Simulation summary

monoclinic LiYO2 (P21/c) was studied in r2SCAN, where its maximum directional lattice thermal conductivity at 300 K from the Boltzmann transport equation with r2SCAN equals 7.89 W m⁻¹ K⁻¹ and its r2SCAN isotope effect P = (κ_pure − κ_nat)/κ_nat on the lattice thermal conductivity at 300 K equals 0.57 %. CdSb-type zinc monoarsenide was studied in r2SCAN, where its maximum directional lattice thermal conductivity at 300 K from the Boltzmann transport equation with r2SCAN equals 3.57 W m⁻¹ K⁻¹ and its r2SCAN isotope effect P = (κ_pure − κ_nat)/κ_nat on the lattice thermal conductivity at 300 K equals 0.52 %. Within r2SCAN, the neodymium gallium telluride Nd3GaTe2 (C2/m, no. 12) (temperature: 300) (remark: without scattering by electrons; metallic, and in good metals electrons carry most of the heat; the lattice part leaves out scattering by electrons, so may be too high) is found to have a maximum directional lattice thermal conductivity at 300 K from the Boltzmann transport equation with r2SCAN of 10.90 W m⁻¹ K⁻¹, an average lattice thermal conductivity κ_L at 300 K without isotope scattering (Boltzmann transport equation, r2SCAN) of 10.47 W m⁻¹ K⁻¹, a lattice thermal conductivity along the a axis at 300 K from the Boltzmann transport equation with r2SCAN of 10.83 W m⁻¹ K⁻¹, a r2SCAN lattice thermal conductivity κ_L in the b direction at 300 K from the phonon Boltzmann equation of 9.26 W m⁻¹ K⁻¹ and a κ_L along c at 300 K (r2SCAN-BTE) of 10.23 W m⁻¹ K⁻¹. Within r2SCAN, α-alumina (R-3c, no. 167) is found to have a maximum directional lattice thermal conductivity at 300 K from the Boltzmann transport equation with r2SCAN of 38.24 W m⁻¹ K⁻¹. Within r2SCAN, the rubidium hafnium oxide Rb2HfO3 (Pnma, no. 62) (temperature: 300) is found to have a maximum directional lattice thermal conductivity at 300 K from the Boltzmann transport equation with r2SCAN of 1.90 W m⁻¹ K⁻¹, an average lattice thermal conductivity κ_L at 300 K without isotope scattering (Boltzmann transport equation, r2SCAN) of 1.11 W m⁻¹ K⁻¹, a Γ_4ph/Γ_total of heat-carrying phonons at 300 K (r2SCAN, BTE) of 31.8 %, a Λ at κ_cum/κ_L = 0.5 (r2SCAN phonon BTE, 300 K) of 2.1 nm, a lattice thermal conductivity along the a axis at 300 K from the Boltzmann transport equation with r2SCAN of 1.90 W m⁻¹ K⁻¹ and a r2SCAN lattice thermal conductivity κ_L in the b direction at 300 K from the phonon Boltzmann equation of 0.65 W m⁻¹ K⁻¹. the lithium barium thorium sulfide Li2Ba2ThS5 (C2/m, no. 12) was studied in r²SCAN+rVV10, where its maximum directional lattice thermal conductivity at 300 K from the Boltzmann transport equation with r2SCAN equals 3.60 W m⁻¹ K⁻¹. Within r2SCAN, the scandium indium sulfide Sc3InS6 (R3, no. 146) is found to have a maximum directional lattice thermal conductivity at 300 K from the Boltzmann transport equation with r2SCAN of 3.15 W m⁻¹ K⁻¹. the copper zinc aluminum telluride CuZn2AlTe4 (I-42m, no. 121) was studied in r2SCAN, where its maximum directional lattice thermal conductivity at 300 K from the Boltzmann transport equation with r2SCAN equals 11.27 W m⁻¹ K⁻¹.